Calculated properties

When Sc2Hf4AsP in Amm2, orthorhombic (1 + 1 superlattice) is calculated with DFT (r2SCAN), the mean P–neighbor distance (9 nearest neighbors) is 2.777 Å.